## bare W(110), reaction Mo(cht)(CO)3 → Mo(cht)(CO)2* + CO* (Mo(cht)(CO)3 = tricarbonyl(cycloheptatriene)molybdenum) at a full inhibitor layer of butanethiol (bound by BuSH → C4H9S* + ½ H2; 6.1 per nm²), 1.48 nm² cell
r2SCAN+rVV10 results
remark: not checked against measurements; from a constrained structure, not a true saddle; the inhibitors move aside, over an unknown barrier
transition-state energy referenced to the reactants at infinite separation: 7.56 eV
ETS(inhibited) − ETS(uninhibited), each at its best site: 13.63 eV